Formula, Space group, System, Theory, Remark, Result, measured
CsO4Br, No. 216, -, PBEsol+D3(BJ), -, conduction-band effective mass 0.66 mₑ, -
CaFe2Al3, No. 123, +3.38% shear strain between [110] and [001], r2SCAN, -, magnetization M 0.8 μ_B/atom, -
CaNbOsGa, No. 216, -, LAK, -, volume 18 Å^3/atom, -
CsErTe2, No. 166, -, HISS, not the ground state; doubtful, calculated band-gap energy 2.2 eV, -
WMo2S2Se4, Cm, +2.4% uniaxial strain along [010], r²SCAN+D3(BJ), -, frequency of the lowest Γ-point optical mode (negative values denote imaginary frequencies) 95.90 1/cm, -
ZnAs, No. 2, -, PBEsol, -, N(E) within ~0.2 eV of EF 0.078 states/eV per atom, -
Te2P2Se, No. 166, -, SCAN, doubtful: it includes the strain energy of another functional's geometry, E_form 0.2 eV atom⁻¹, -
Nb2Rh4ZnHg, Cmmm, -, PET-MAD-S 1.6 (machine-learned potential), doubtful: it relaxed to a cell whose proportions differ from the given one's by over 8%, bulk modulus B0 215 GPa, -
Lu2RuNi3, No. 166, -1.2% biaxial strain in the (10-10) plane, r2SCAN, -, frequency of the lowest Γ-point optical mode (negative values denote imaginary frequencies) 101.3 1/cm, -
TaMoCo2, No. 47, -, MS2, doubtful, avg. Fermi velocity vF 3.874 10⁵ m/s, -
HfZr2N2, No. 71, -, PBEsol, -, frequency of the lowest Γ-point optical mode (negative values denote imaginary frequencies) 131.8 1/cm; λ 0.495; average distance an electron travels between collisions at 300 K 5.555 nm, -
CdPbF6, R-3, on the lattice of ZnPbF6, HSE06, -, calculated min. direct gap 4.402 eV, -
6H-SiC, P63mc, at 2.5 GPa, PBEsol, -, frequency of the lowest Γ-point optical mode (negative values denote imaginary frequencies) 139.8 1/cm; direction-averaged lattice contribution to the thermal conductivity at 300 K 376.5 W m⁻¹ K⁻¹; κL perpendicular to c at 300 K 428.2 W m⁻¹ K⁻¹; κph ∥ c at 300 K 273.1 W m⁻¹ K⁻¹; directionally averaged lattice thermal conductivity at 300 K without isotope scattering 426.8 W m⁻¹ K⁻¹, "SiC (6H, P63mc): thermal conductivity = 490 W/(m K) (293 K, doping 1e17 cm-3); SiC (6H, P63mc) at ambient pressure: thermal conductivity = 490 W/(m K) (single crystal, in the basal plane, 300 K, high purity), thermal conductivity = 273 W/(m K) (single crystal, along c, 300 K, semi-insulating)"
MoAs2, No. 12, +1.5% uniaxial strain along [001], MACE-MPA-0 (machine-learned potential), -, E(ε) − E(0) 2.752 meV/atom; axial stress under uniaxial loading (tensile positive) 3.426 GPa, -
Ge5Si, No. 119, "+1.6% biaxial strain in the (001) plane, other dimensions held", rSCAN, -, E(ε) − E(0) 6.363 meV/atom; ⟨σ∥⟩ (tension positive) 2.699 GPa, -
LiInSnTe3Se, P1, -, PBEsol, -, volume 32 Å^3/atom, -
Ga3Al3TeSe2S3, No. 157, -1% biaxial strain in the (0001) plane, rVV10, without LO-TO splitting, maximum zone-center phonon frequency (no LO-TO splitting) 406 1/cm, -
BaMgAu2Zn2, No. 164, on the lattice of BaMgAu2Al2, LDA, -, calculated band-gap energy 0.0 eV, -
TiRuC, No. 31, -, BEEF-vdW, -, E_form -0.4 eV atom⁻¹, -
Ca3AlN, No. 221, -, PBEsol, -, E_form -0.6 eV atom⁻¹, -
La2CoSi, R3m, -, AM05, doubtful: it includes the strain energy of another functional's geometry, E_form -0.5 eV atom⁻¹, -
Nb2W3C2N3, No. 156, -, PBEsol, without LO-TO splitting, maximum zone-center phonon frequency (no LO-TO splitting) 712 1/cm, -
Hf2Pt3, No. 139, -, PET-OMat-S (machine-learned potential), -, frequency of the lowest Γ-point optical mode (negative values denote imaginary frequencies) 68.94 1/cm, -
Zn2CuAs, No. 225, -, SCAN, -, volume 15 Å^3/atom, -
ordered MgSi0.5Ge0.5As2, No. 82, -, HSE06, -, calculated band-gap energy 1.9 eV, -
Mg5ZnS2Te4, No. 156, -, AM05, -, E_form -0.9 eV atom⁻¹, -
Ga4PNSb2, Pmm2, -, r2SCAN, -, volume 22 Å^3/atom, -
MgZn5S4Se2, No. 156, -, MACE-MPA-0+D3(BJ) (machine-learned potential), -, E_form -0.9 eV atom⁻¹, -
β-TaNO, P21/c, -2% biaxial strain in the (001) plane, r2SCAN, -, frequency of the lowest Γ-point optical mode (negative values denote imaginary frequencies) 136.7 1/cm; direction-averaged optical dielectric constant 7.960; isotropically averaged refractive index n(λ → ∞) 2.821, -
Li2HfZnIn2, No. 107, -, PBEsol, -, volume 18 Å^3/atom, -
CaSn2Se3, No. 164, -, PBEsol, doubtful: the gap is so narrow that the bands may be inverted, conduction-band effective mass 0.12 mₑ, -
CaSnS2, P4/mmm, -3% biaxial strain in the (001) plane, PBEsol, -, E(ε) − E(0) 23.64 meV/atom; ⟨σ∥⟩ (tension positive) -5.798 GPa, -